Simulation summary

We ran SCAN+rVV10 on YLiS2 [No. 141] and found that its energy of formation is -2.2 eV per atom.
When SnCa2Se3 [No. 164] is calculated with HSE06 hybrid DFT, the calculated band gap is 1.9 eV.